Calculated properties

Sc2Zn2Sn (P4/mbm) by r²SCAN -> compression modulus 84 GPa
Au$_{3}$FrRb$_{2}$Sb$_{2}$ (R$\bar{3}$m), Sb-121 Moessbauer spectrometry by r2SCAN+rVV10 -> isomer shift at Sb nuclei (InSb standard) 0.84 mm/s, electric quadrupole interaction parameter eQV_zz for antimony -0.16 mm/s, EFG V$_{zz}$ (Sb) 0.37 ×10²¹ V/m², asymmetry parameter η of the Sb EFG tensor 0.00
BiIn$_{2}$Pt$_{8}$ (P4/mmm) by r²SCAN -> worst-axis resistivity scaling figure of merit ρ$_{0}$ × λ 25.3 ×10⁻¹⁶ Ω m²
CuGa$_{4}$InTe$_{8}$ (P$\bar{4}$2m) by r2SCAN+rVV10 -> mean atoms-in-molecules (AIM) basin volume for Cu 17.0 Å3, mean atoms-in-molecules (AIM) basin volume for In 24.3 Å3, mean atoms-in-molecules (AIM) basin volume for Ga 18.4 Å3, mean atoms-in-molecules (AIM) basin volume for Te 39.1 Å3
Cu$_{2}$Ga$_{7}$La$_{3}$ (R$\bar{3}$m) by r²SCAN -> L* value 83, CIELAB a* -2, CIELAB b* 1, CIELAB chroma C* 2
C28H32N2O4S4 (P-1) by r2SCAN+rVV10 -> mean atoms-in-molecules (AIM) basin volume for C 9.8 Å3, mean atoms-in-molecules (AIM) basin volume for H 6.4 Å3, mean atoms-in-molecules (AIM) basin volume for O 19.6 Å3, mean atoms-in-molecules (AIM) basin volume for N 11.0 Å3, mean atoms-in-molecules (AIM) basin volume for S 16.0 Å3
PdYZn$_{2}$ (Cmcm) by r²SCAN -> ω$_{p}$ 4.57 eV, √⟨v_F²⟩ 5.12 ×10⁵ m/s, ρ$_{0λ}$ product 13.0 ×10⁻¹⁶ Ω m², ω$_{p}$,min 3.52 eV, largest principal plasma frequency 5.08 eV, product of bulk resistivity and mean free path (ρ$_{0λ}$) along the optimal axis 11.3 ×10⁻¹⁶ Ω m²
SrCoO2Br (Cmcm) by r2SCAN+U -> conduction-band effective mass 1.70 mₑ